Simulation summary

With DFT-PBEsol, we obtain for layered hexagonal (held flat) GaN with Sc on 33.3% of the cation sites (clamped to the wurtzite phase's (0001) plane at -2% biaxial strain, one quasi-random Ga32Sc16N48 cell) (remark: not checked against measurements) a cell parameter a of 3.233 Å and a lattice constant c of 5.040 Å. Calculations on layered hexagonal AlN doped with 33.3 cat% In, held flat (Al32In16N48 SQS supercell, one configuration, coherent with wurtzite (0001) at +3% biaxial strain) with r²SCAN+rVV10 (remark: not checked against measurements) yield a cell parameter a of 3.339 Å and a lattice constant c of 4.652 Å. Calculations on wurtzite-structure AlN with 16.7% of its cation sites occupied by Lu ((0001) film, +3% biaxial strain, one Al40Lu8N48 SQS) with r²SCAN+rVV10 (remark: not checked against measurements) yield a cell parameter a of 3.303 Å and a lattice constant c of 4.912 Å. With DFT-r2SCAN, we obtain for wurtzite GaN with Be on 16.7% of the cation sites and Sn on 16.7% of the cation sites (stress-free, one quasi-random Ga32Be8Sn8N48 cell) (remark: not checked against measurements) a cell parameter a of 3.182 Å and a lattice constant c of 5.167 Å. Measurements on PtTe2 (P-3m1) find a = 4.01, c = 5.2 Å (CdI2 type (C6)). With DFT-r2SCAN, we obtain for PtTe2 [P-3m1] (remark: without dispersion, so weakly bound layers or chains may lie too far apart) a unit-cell edge length a of 4.047 Å and a lattice parameter c of 5.510 Å. With r²SCAN+rVV10, we obtain for rutile TiO2 with 2 Al for Ti and 1 O vacancy in 16 formula units (lowest arrangement found, (101) film at +1% biaxial strain, space group P1, the ideal rutile cell's axes) (remark: not checked against measurements; the rutile cell can't hold a distortion that may lower it; for one orientation of the dopants) a lattice parameter along the a axis of 4.593 Å, a lattice constant b of 4.614 Å, a lattice parameter c of 2.934 Å, a unit-cell volume per formula unit (V/Z) of 31.09 Å³ and a maximum angular distortion of the unit cell from 90° of 1.1 degrees. Calculations on rutile-type TiO2 with 1 substitutional Be on the Ti sublattice and 1 vacancy on the O sublattice per 8-formula-unit cell (lowest in energy of the arrangements tried, relaxed to σ_ij = 0, P1 space group, indexed on the ideal rutile cell with a ≤ b) with r²SCAN+rVV10 (remark: not checked against measurements) yield a lattice parameter along the a axis of 4.606 Å, a lattice constant b of 4.631 Å, a lattice parameter c of 2.932 Å, a unit-cell volume per formula unit (V/Z) of 31.26 Å³ and a maximum angular distortion of the unit cell from 90° of 1.7 degrees. With DFT (LDA), we obtain for Ca-Zr co-doped wurtzite AlN with 8.33% Ca and 8.33% Zr on the cation sites ((0001) film, +1% biaxial strain, one Al40Ca4Zr4N48 SQS) (remark: not checked against measurements) a cell parameter a of 3.221 Å and a lattice constant c of 4.957 Å. With DFT (LDA), we obtain for calcium and tantalum co-doped AlN, hexagonal BN-like polymorph with planarity enforced, 8.33% and 4.17% of cation sites respectively (fully relaxed Al42Ca4Ta2N48 supercell, one special quasi-random structure) (remark: not checked against measurements) a cell parameter a of 3.347 Å and a lattice constant c of 4.186 Å. Calculations on vacancy-compensated La-doped Pca2₁ Hf0.5Zr0.5O2, La on 12.5% of cation sites and vacancies on 3.12% of O sites ((111) film, +2% biaxial strain, one Hf14Zr14La4O62 SQS) with DFT-PBEsol (remark: not checked against measurements; the polar phase is strongly distorted) yield a cell parameter a of 5.301 Å, a b of 5.156 Å and a lattice constant c of 5.188 Å. Calculations on Be-doped anatase TiO2 (1 Be substituting for Ti and 1 interstitial Be per 8 formula units) (space group P1, fully optimized lattice, most stable atomic arrangement found, axes referred to ideal anatase with a ≤ b) with DFT-PBEsol (remark: not checked against measurements) yield a lattice parameter along the a axis of 3.765 Å, a lattice constant b of 3.793 Å, a lattice parameter c of 9.519 Å, a unit-cell volume per formula unit (V/Z) of 33.98 Å³ and a maximum angular distortion of the unit cell from 90° of 0.9 degrees. Calculations on Sr5Ti4O13 in the Ruddlesden-Popper structure ((001) film at 0% biaxial strain, space group Ccce, the ideal Ruddlesden-Popper cell's axes a ≤ b) with DFT (LDA) (remark: not checked against measurements) yield a lattice parameter along the a axis of 3.848 Å, a lattice constant b of 3.848 Å, a lattice parameter c of 35.519 Å, a unit-cell volume per formula unit (V/Z) of 262.95 Å³ and a mean interoctahedral B–X–B bond angle of 174.7 degrees.